Calculated properties

Mg2ZnO3 (I4/mmm) was studied in PBEsol, where its effective mass of electrons equals 0.29 m₀. tetragonal Al3As2Sb (I-4m2) was studied in AM05 (remark: doubtful), where its effective mass of electrons equals 0.13 m₀. Within LDA, rhombohedral Cd2S3Se2Zn3 (R3m) (+1.6% biaxial strain in the (0001) plane) is found to have an effective mass of electrons of 0.11 m₀. Within PBE, orthorhombic Ba3O9SnTi2 (Cmmm) (-1.2% uniaxial strain along [100]) (remark: doubtful) is found to have an effective mass of electrons of 1.55 m₀. Within PBE, orthorhombic Hf2LaNaS6 (Amm2) is found to have an effective mass of electrons of 0.39 m₀. monoclinic MoS6Se2W3 (Cm) (+1.6% uniaxial strain along [001], other dimensions held) was studied in PBE+D3(BJ) (remark: doubtful), where its effective mass of electrons equals 0.55 m₀. trigonal AlGa5P6 (P3m1) was studied in r2SCAN+rVV10, where its effective mass of electrons equals 0.32 m₀. orthorhombic ordered Mg0.4Zn0.6O (Imm2) (-1% biaxial strain in the (001) plane) was studied in LDA, where its effective mass of electrons equals 0.25 m₀. Within PBE, monoclinic CdMgO8W2 (P2) (on the lattice of MgZnW2O8) is found to have an effective mass of electrons of 2.21 m₀. tetragonal O6PbSnZr2 (P4/mmm) was studied in WC (remark: doubtful), where its effective mass of electrons equals 0.26 m₀. monoclinic Al3GaO12Zn6 (Cm) (+1% biaxial strain in the (001) plane) was studied in PBEsol, where its effective mass of electrons equals 0.25 m₀. Within PBE+D3(BJ), SnMgO2 (P4mm) is found to have an effective mass of electrons of 0.50 m₀. In experiments on unstrained TiO2 (anatase, I41/amd), the electron mass is 1 m_e (single crystal). Within PBE, cubic titanium dioxide (Fm-3m) (on the lattice of ZrO2) is found to have an effective mass of electrons of 0.95 m₀. monoclinic ordered Sn0.5Si2.5N4 (Pm) was studied in SCAN, where its effective mass of electrons equals 0.52 m₀. In experiments on GaP (F-43m), the electron mass is 0.25 m_e (n-type, cyclotron mass, B along [100], pulsed-field cyclotron resonance). Within r2SCAN, zincblende gallium phosphide (F-43m) is found to have an effective mass of electrons of 0.31 m₀. Within PBEsol, rhombohedral BaCl2F2Sr (R-3m) is found to have an effective mass of electrons of 1.04 m₀. CSi5N8 (I-4) was studied in PBEsol, where its effective mass of electrons equals 0.55 m₀. Within LDA, olivine-type Mg2S4Sn (-1.2% uniaxial strain along [010]) is found to have an effective mass of electrons of 0.24 m₀. orthorhombic MgO4ScY (Aem2) (at 6 GPa) was studied in PBE, where its effective mass of electrons equals 1.13 m₀. γ-triphosphorus pentanitride was studied in PBE+D3(BJ), where its effective mass of electrons equals 0.86 m₀. tetragonal O4Sn3Zn (P4mm) (at 0.5 GPa) was studied in rev-vdW-DF2 (remark: doubtful), where its effective mass of electrons equals 0.55 m₀. Within SCAN, ferroelectric sodium nitrite (-1% uniaxial strain along [010]) is found to have an effective mass of electrons of 2.91 m₀. orthorhombic F8PTa (Cmmm) (at 1.5 GPa) was studied in PBE+D3(BJ) (remark: doubtful), where its effective mass of electrons equals 1.93 m₀. cubic O6SbSrTa (F-43m) was studied in LAK, where its effective mass of electrons equals 0.37 m₀. Within PBEsol, tetragonal Ca2HfO6Zr (P4/mmm) is found to have an effective mass of electrons of 0.50 m₀. ferroelectric lithium tantalate (R3c) was studied in PBEsol, where its effective mass of electrons equals 0.98 m₀. PbSrHf2O6 (Pmm2) was studied in PBE (remark: doubtful), where its effective mass of electrons equals 1.06 m₀. monoclinic ordered GeS0.5Te0.5 (Cm) (-1% biaxial strain in the (100) plane) was studied in PBEsol (remark: doubtful), where its effective mass of electrons equals 0.18 m₀. AlB3N4 (Imm2) (at 6 GPa) was studied in GFN1-xTB (tight binding), where its effective mass of electrons equals 1.02 m₀. Within PBE, Al3AsSb2 (P3m1) (-3% biaxial strain in the (10-10) plane) (remark: doubtful: the gap is so narrow that the bands may be inverted) is found to have an effective mass of electrons of 0.12 m₀. cubic potassium antimonide (at 2 GPa) was studied in LDA, where its effective mass of electrons equals 0.15 m₀. Within PBE, monoclinic ordered Ge0.5Si0.5O2 (P2) is found to have an effective mass of electrons of 0.52 m₀.